## AcSbOSe$_{2}$ [P4/nmm, no. 129], 2D sheet, 1L
r2SCAN+D3(BJ) results
E$_{form}$: -1.80 eV atom⁻¹